Calculated properties

Within r2SCAN+rVV10, a single nickel adatom at a close-packed step of Cu(100) (remark: this method missed its lab check on metal adatoms) is found to have an adsorption energy of the adatom attached to the step from the lower terrace, free-atom reference (negative = bound) of -3.916 eV. isolated Al(ads) at step B (triangular microfacet) of Pd(111) was studied in RPBE (remark: the same calculation in r2SCAN+rVV10 missed its lab check on metal adatoms; the adatom is metastable, as it's lower once it enters or rearranges the surface; the slab's magnetism may be an artefact), where its adsorption energy of the adatom attached to the step from the lower terrace, free-atom reference (negative = bound) equals -5.025 eV.